DFT results

| Crystal | Symmetry | Functional | E<sub>f</sub> [eV atom⁻¹] |
|---|---|---|---|
| hexagonal Ba<sub>6</sub>GaBiSb | P-6, No. 174 | PET-MAD-S 1.6 (machine-learned potential) | -0.85 |